Crystal; Space group; measured; Theory; Result
Hf4Mo3C3N4; No. 107; -; PET-OMat-S (machine-learned potential); atomic volume 11.3 A^3/atom
GaN; P63/mmc; GaN (wurtzite, P63mc): band gap 3.42 eV (300 K); PBE0@PBE; calculated band gap 2.88 eV